DFT results

Compound	Space group	Case	Theory	Remark	Result
pristine (111) facet of Ir	-	ordered monolayer of the alcohol C12H26O (R-OH → RO* + ½ H2, R = dodecyl), 5.24 molecules per nm², 1 per cell	rev-vdW-DF2	this kind of calculation missed its lab check	monolayer height, measured from the uncoated surface's highest atom to the molecules' highest atom with H omitted 17.0 Å
N at the Σ17 (410) symmetric tilt grain boundary about [001] in fcc Cu	-	1.26 solute atoms per nm²	RPBE	the same calculation in r2SCAN missed its lab check	segregation energy at the most favorable segregation site, referenced to the lowest-energy bulk Cu site (negative means segregation is favorable) -0.84 eV
the gas-phase oxidative addition Ru(PhEt) + H2S → RuH(PhEt)(SH)	-	PhEt: ethylbenzene	ωB97X-V	-	Hirshfeld atomic charge on ruthenium in reactant 1 0.20 e
cubic Sc2O3	#206	point defect Ru_Sc, on the 8a site with 6 O neighbours at a mean 2.12 Å	DD-RSH-CAM	-	d_min(Ru–O), q = +4 1.86 Å; Ru off-site displacement, q = +4 0.10 Å; d_min(Ru–O), q = +2 1.94 Å; Ru off-site displacement, q = +2 0.00 Å; d_min(Ru–O), q = +1 2.00 Å; Ru off-site displacement, q = +1 0.00 Å